{"compound": "CoP₂I₆", "space_group": "C2/c, no. 15", "method": "r2SCAN+U+rVV10", "ρ_calc [g/cc]": 4.22, "energy relative to competing phases [meV per atom]": 70}
{"compound": "U₂N₂Se", "space_group": "P-3m1, no. 164", "method": "r²SCAN", "ρ_calc [g/cc]": 10.81, "energy relative to competing phases [meV per atom]": -135, "cohesive energy of the solid [eV/atom]": 6.42, "density of states at the Fermi level [per eV per atom]": 0.78}
{"compound": "LaEuIr₄", "space_group": "F-43m, no. 216", "method": "r²SCAN", "total magnetic moment per atom [μB/atom]": 1.04}
{"compound": "KAlICl₃", "space_group": "P2₁2₁2₁, no. 19", "method": "r²SCAN", "total magnetic moment per atom [μB/atom]": 0.00}